K3NaH4 in Pm-3m by LDA -> volume per atom 19 Å³/atom
Al₃InSbTe₃ in Immm by PET-MAD-S 1.6 (machine-learned potential) -> volume per atom 25 Å³/atom
Ba₂S₃SeTe₂ in Amm2 by PBEsol -> volume per atom 28 Å³/atom
CsCu₃STe in Cm by r²SCAN -> volume per atom 31 Å³/atom
CuLa₂Pd in Amm2 by PET-OMat-S (machine-learned potential) -> volume per atom 26 Å³/atom
FrLuS₂ in P6₃/mmc by r²SCAN -> volume per atom 29 Å³/atom
GeLi₂RaSe₂Te₂ in Fmm2 by HSE06 -> volume per atom 30 Å³/atom
Co₄CrFe₃ in Fmm2 by PET-OMat-S (machine-learned potential) -> volume per atom 11 Å³/atom
InIr₄O₁₄Y₃ in R3̄m by PBEsol -> volume per atom 12 Å³/atom
Hf₃Pt₂Se₁₀ in C2/m by PET-MAD-S 1.6+D3(BJ) (machine-learned potential) -> volume per atom 24 Å³/atom
Br₃CdH₃S in P1 by MACE-MPA-0+D3(BJ) (machine-learned potential) -> volume per atom 24 Å³/atom
BaF₆Mn in R3̄m by r²SCAN -> volume per atom 14 Å³/atom